GaPuCl5 in C2/c; r²SCAN+rVV10; volume 30.3 Å³ per atom